hybrid DFT (HSE06) gives Ba2MgTe3O12 (R-3m) a calculated Eg (direct) of 3.92 eV, a calculated SOC-corrected band gap of 3.54 eV and a calculated smallest direct gap including spin–orbit coupling (SOC) of 3.91 eV.
hybrid DFT (HSE06) predicts that NaPuVCl₆ (P3̄1c, trigonal) has a calculated Eg (direct) of 2.79 eV.
hybrid DFT (HSE06) predicts that C₁₀H₅FN₂ (P1̄, triclinic) has a calculated Eg (direct) of 3.16 eV and a calculated SOC-corrected band gap of 3.09 eV.
hybrid DFT (HSE06) gives Cs2RbI3 (P-3m1) a calculated Eg (direct) of 4.95 eV, a calculated SOC-corrected band gap of 4.61 eV and a calculated smallest direct gap including spin–orbit coupling (SOC) of 4.61 eV.
hybrid DFT (HSE06) gives Fe2ZrSi (Fm-3m) a calculated Eg (direct) of 2.14 eV and a calculated SOC-corrected band gap of 2.07 eV.
hybrid DFT (HSE06) predicts that Na2PbVCl8 (P2/m) has a calculated Eg (direct) of 0.73 eV and a calculated SOC-corrected band gap of 0.73 eV.
hybrid DFT (HSE06) predicts that arsenolite (As4O6) (Fd-3m) has a calculated Eg (direct) of 5.47 eV and a calculated SOC-corrected band gap of 5.39 eV. In the lab, As4O6 (Fd-3m) shows a band gap of 4.0 eV (senarmontite type).
hybrid DFT (HSE06) gives Cm₂(CN₂)₃ (C2/m, monoclinic) a calculated Eg (direct) of 3.86 eV and a calculated SOC-corrected band gap of 3.64 eV.
hybrid DFT (HSE06) predicts that K₂MnH₅ (P4/mmm, tetragonal) has a calculated Eg (direct) of 2.07 eV.
hybrid DFT (HSE06) predicts that CuScSe₂ (C2/m, monoclinic) has a calculated Eg (direct) of 1.39 eV and a calculated SOC-corrected band gap of 1.31 eV.
hybrid DFT (HSE06) predicts that C₃₂H₂₈Cl₂CuN₄ (P1̄, triclinic) has a calculated Eg (direct) of 3.05 eV.
r²SCAN+rVV10 gives Ba₂PrInSe₅ (Cmc2₁, orthorhombic) (remark: 4f levels left out) a calculated Eg (direct) of 1.45 eV.
hybrid DFT (HSE06) predicts that Gd2S3 (Pnma) has a calculated Eg (direct) of 1.56 eV.
hybrid DFT (HSE06) predicts that Ca₆InN₅ (P6₃/mcm, hexagonal) has a calculated Eg (direct) of 1.52 eV and a calculated SOC-corrected band gap of 1.51 eV.
GW (G0W0 from r²SCAN) predicts that beta-CrPO4 (Cmcm) has a calculated Eg (direct) of 4.53 eV, a calculated SOC-corrected band gap of 4.20 eV, a Z(VBM) of 0.75 and a spectral weight of the quasiparticle peak at the CBM of 0.72.
hybrid DFT (HSE06) predicts that TbDyNBrCl₂ (C2/m, monoclinic) (remark: 4f levels left out) has a calculated Eg (direct) of 3.51 eV.
hybrid DFT (HSE06) gives Mn₂F₇ (C2/c, monoclinic) a calculated Eg (direct) of 0.57 eV.
hybrid DFT (HSE06) predicts that ordered Rb₀.₅K₁.₅Te (P4̄m2, tetragonal) has a calculated Eg (direct) of 2.93 eV, a calculated SOC-corrected band gap of 2.69 eV and a calculated smallest direct gap including spin–orbit coupling (SOC) of 2.72 eV.
hybrid DFT (HSE06) predicts that LiPbP (R-3m) has a calculated Eg (direct) of 0.52 eV, a calculated SOC-corrected band gap of 0.31 eV and a calculated smallest direct gap including spin–orbit coupling (SOC) of 0.31 eV.
hybrid DFT (HSE06) predicts that RbAlF₄ (I4/mcm, tetragonal) has a calculated Eg (direct) of 9.41 eV and a calculated SOC-corrected band gap of 9.37 eV.
hybrid DFT (HSE06) gives αII-VO(PO₄) a calculated Eg (direct) of 3.72 eV and a calculated SOC-corrected band gap of 3.65 eV.
GW (G0W0 from r²SCAN) gives K2WO3S (C2/m) a calculated Eg (direct) of 6.12 eV, a Z(VBM) of 0.79, a spectral weight of the quasiparticle peak at the CBM of 0.82, a calculated SOC-corrected band gap of 6.06 eV and a calculated smallest direct gap including spin–orbit coupling (SOC) of 6.06 eV.
hybrid DFT (HSE06) gives AlNb₃(AsO₄)₆ (R3, rhombohedral) a calculated Eg (direct) of 4.91 eV and a calculated SOC-corrected band gap of 4.86 eV.
hybrid DFT (HSE06) predicts that CrPSe4 (P-1) has a calculated Eg (direct) of 1.69 eV.
hybrid DFT (HSE06) predicts that Rb2GeCl2F4 (C2/m) has a calculated Eg (direct) of 6.31 eV and a calculated SOC-corrected band gap of 6.17 eV.
hybrid DFT (HSE06) predicts that Na2ZrPoO6 (R-3) has a calculated Eg (direct) of 2.89 eV, a calculated SOC-corrected band gap of 2.69 eV and a calculated smallest direct gap including spin–orbit coupling (SOC) of 2.93 eV.
hybrid DFT (HSE06) predicts that CuZrTiO₅ (P2₁2₁2₁, orthorhombic) has a calculated Eg (direct) of 3.88 eV.
hybrid DFT (HSE06) predicts that K2SrPuF8 (I-4m2) has a calculated Eg (direct) of 3.95 eV.
hybrid DFT (HSE06) predicts that K₂SiO₃ (Cmce, orthorhombic) has a calculated Eg (direct) of 6.08 eV and a calculated SOC-corrected band gap of 6.08 eV.
r²SCAN+rVV10 predicts that K2USnSe4 (P2/m) has a calculated Eg (direct) of 0.89 eV and a calculated SOC-corrected band gap of 0.48 eV.
r²SCAN+U predicts that K₂Mn(CO₃)₂ (R3̄m, rhombohedral) has a calculated Eg (direct) of 4.29 eV.
hybrid DFT (HSE06) predicts that ordered Cs₀.₆₂₅K₀.₃₇₅Cl (R3̄m, rhombohedral) has a calculated Eg (direct) of 6.15 eV and a calculated SOC-corrected band gap of 6.08 eV.